{"compound": "BeZnSe2", "space_group": "R3m", "system": "neutral H_i defect, 28-atom cell", "method": "DFT-PBEsol", "net spin moment of the cell [μB]": 1, "largest spin moment on one atom [μB]": 0.217}
{"compound": "OsSi", "space_group": "R3", "system": "neutral Si vacancy (4-fold site), under +1% of biaxial strain in the (111) plane, 32-atom cell", "method": "revTPSS", "remark": "doubtful", "net spin moment of the cell [μB]": 0.443, "largest spin moment on one atom [μB]": 0.115}
{"compound": "Ag2CeYSe4", "space_group": "C2/m", "system": "neutral v_Se defect (next to 3 Ag, 1 Ce and 2 Y), 32-atom cell", "method": "DFT-PBEsol", "remark": "doubtful: the moment doesn't fit the electron count, so bands are partly filled on this k-mesh", "net spin moment of the cell [μB]": 3.642, "largest spin moment on one atom [μB]": 0.927}
{"compound": "In2Ga2S2TeSe", "space_group": "P31m", "system": "neutral S_In defect (next to 1 In, 1 Se and 2 Te), 24-atom cell", "method": "PBEsol+D3", "remark": "doubtful", "net spin moment of the cell [μB]": 0.022, "largest spin moment on one atom [μB]": 0.010}
{"compound": "AlN", "system": "neutral v_N defect, 36-atom cell", "method": "DFT-PBEsol", "net spin moment of the cell [μB]": 1, "largest spin moment on one atom [μB]": 0.022}
{"compound": "GeSiO4", "space_group": "P21", "system": "Ga substituting for Si, 1 in 4", "method": "DFT-PBEsol", "net spin moment of the cell [μB]": 1, "largest spin moment on one atom [μB]": 0.125}
{"compound": "WMoSe2Te2", "space_group": "P3m1", "system": "As_Se defect (next to 3 W), 25% As", "method": "rev-vdW-DF2", "remark": "doubtful", "net spin moment of the cell [μB]": 0.470, "largest spin moment on one atom [μB]": 0.211}
{"compound": "MgMnTe2", "space_group": "P-4m2", "system": "Bi_Mn defect, 1 in 8", "method": "DFT-PBEsol", "net spin moment of the cell [μB]": 4, "largest spin moment on one atom [μB]": 4.354}
{"compound": "CdZn2O3", "space_group": "R3", "system": "P substituting for O (site 2 of 4), 1 in 12", "method": "BLYP", "net spin moment of the cell [μB]": 1, "largest spin moment on one atom [μB]": 0.520}
{"compound": "W3MoSe4Te4", "space_group": "P3m1", "system": "neutral W_Te defect (site 1 of 4), 36-atom cell", "method": "DFT-PBE", "remark": "doubtful", "net spin moment of the cell [μB]": 0.225, "largest spin moment on one atom [μB]": 0.105}
{"compound": "Ca3GeS", "space_group": "Pnma", "system": "N_S defect, 12.5% N", "method": "DFT (r2SCAN)", "remark": "doubtful: the moment doesn't fit the electron count, so bands are partly filled on this k-mesh", "net spin moment of the cell [μB]": 0.734, "largest spin moment on one atom [μB]": 0.054}
{"compound": "InGa2AlO6", "space_group": "R3", "system": "neutral Ga vacancy (site 1 of 2), 40-atom cell", "method": "DFT-PBEsol", "net spin moment of the cell [μB]": 2.999, "largest spin moment on one atom [μB]": 0.344}
{"compound": "In2GeSiO7", "space_group": "Cm", "system": "N_O defect (site 4 of 5), 1 in 21", "method": "DFT (LDA)", "net spin moment of the cell [μB]": 1, "largest spin moment on one atom [μB]": 0.895}
{"compound": "wurtzite GaN", "space_group": "P63mc", "system": "neutral Ga vacancy, 36-atom cell", "method": "DFT-PBE", "net spin moment of the cell [μB]": 3, "largest spin moment on one atom [μB]": 0.497}
{"compound": "In3GaSe3S", "space_group": "P3m1", "system": "neutral Ga_S defect, 32-atom cell", "method": "DFT (LDA)", "remark": "doubtful: the moment doesn't fit the electron count, so bands are partly filled on this k-mesh", "net spin moment of the cell [μB]": 0.556, "largest spin moment on one atom [μB]": 0.095}
{"compound": "ordered Hf0.25Zr0.75O2", "space_group": "P-42m", "system": "Nb_Zr defect (site 1 of 2), 1 in 6", "method": "AM05", "net spin moment of the cell [μB]": 1, "largest spin moment on one atom [μB]": 0.727}